DFT results

Formula & Symmetry & Theory & Electron density of states mass [m_e] & Effective density of conduction states at 300 K [per cm³] & Distance to the next conduction band of its spin [eV] & Distance to the conduction bottom of the other spin [eV] & Hole mass [m_e] & Hole density of states mass [m_e] \\
\hline
triclinic Cr$_{3}$(P$_{2}$O$_{7}$)$_{2}$ & P$\bar{1}$ & r2SCAN+U & 6.3 & 4e+20 & 0.01 & 0.83 & 18 & 8.9 \\